Calculated properties

compound & space group & case & theory & computed VBM–CBM gap [eV] \\
\hline
ordered Mn$_2$Ga$_{0.5}$Al$_{0.5}$N & P-6m2 & keeping the Ti$_4$GaAlN$_2$ lattice & optPBE-vdW & 0.00 \\